formula & symmetry & system & functional & result \\
\hline
Ca$_7$Si$_{16}$O$_{39}$ & R3 & - & an optimally tuned hybrid & theoretical energy gap 6.25 eV \\
CoRuSi2 & R3 & - & r²SCAN & enthalpy of formation -0.55 eV/atom \\
Hf$_3$LiN$_4$ & Pm$\bar{3}$m & (110) surface plane & r²SCAN & electron work function 2.80 eV \\
AuSiP & R3m & temperature: 300 & Boltzmann equation in PET-MAD, on a structure that the potential relaxed and DFT didn't & wave-like tunneling fraction of κ$_L$ at 300 K from the Boltzmann transport equation with a machine learning potential 0.00 %; 4ph share of the total scattering rate of heat-carrying phonons at 300 K (phonon BTE with an ML potential) 25.0 %; thermal-conductivity-weighted median phonon mean free path at 300 K from the BTE with a machine-learning interatomic potential 45.3 nm; phonon thermal conductivity along a at 300 K from the BTE with MLIP force constants 22.54 W/mK; b-axis lattice thermal conductivity at 300 K (machine-learned interatomic potential, phonon BTE) 22.54 W/mK; phonon thermal conductivity along the c axis at 300 K from the BTE with an ML potential 23.81 W/mK \\
ZnV$_2$ & Fmmm & spin-orbit: if heavy & isotropic Eliashberg theory in r2SCAN & superconducting critical temperature T$_c$ from the isotropic Eliashberg equations 2.0 K \\
cadmium diarsenide (CdAs$_2$) & Pna2$_1$ & temperature: 300, bands: hse06, carriers: holes, doping: 19 & phonons at Γ and the response to a field (r2SCAN+rVV10) & static permittivity entered in the AMSET transport calculation 12.4; effective polar phonon frequency in energy units 16 meV \\
KReO4 & I41/a & temperature: 300 & Boltzmann equation in PET-MAD, on a structure that the potential relaxed and DFT didn't & isotropic average of the lattice thermal conductivity κ$_l$ at 300 K from MLP-based BTE calculations 0.96 W/mK; lattice thermal conductivity along the most conductive direction at 300 K from the Boltzmann transport equation with a machine-learned potential 0.98 W/mK; smallest principal value of the MLIP-based BTE lattice thermal conductivity tensor at 300 K 0.93 W/mK; highest-to-lowest directional ratio of lattice thermal conductivity κ$_l$ at 300 K obtained by solving the BTE with a machine learning potential (MLP) 1.05; isotopically pure mean κ$_L$ at 300 K (MLIP, BTE) 0.96 W/mK; average phonon broadening relative to mode frequency at 300 K from the BTE with a machine-learning force field 6.79 % \\
B$_{22}$P$_3$SeS$_3$ & P$\bar{3}$m1 & - & MPB, on r2SCAN with the gap of HSE06 & shortest anomalous-dispersion wavelength λ$_{min}$ of a waveguide 508 nm \\